According to r2SCAN ΔSCF on r2SCAN+rVV10 geometries, a surface Ta atom (bonded to 5 N, and to C of the adsorbate; 0.6 Å below the adsorbate-free surface's top heavy atom; one of 2 alike) beside intact adsorbed acetylacetone (enol) on clean, distorted cubic TaN(100) surface (adsorbate coverage of 0.65 per nm²) (remark: its lab check passed, but had no case like this; the thin slab distorts; the surface is metastable, as it has a lower form; the slab is probably too thin, so it may be 0.4 eV off; at best metastable, as a reacted form is lower) has a binding energy offset of the tantalum 4f7/2 photoemission peak from the substrate's own peak of -0.20 eV, an initial-state contribution to the substrate-referenced tantalum 4f7/2 binding-energy shift of -0.30 eV and a final-state contribution to the Ta 4f7/2 core-level shift relative to the substrate peak of 0.10 eV.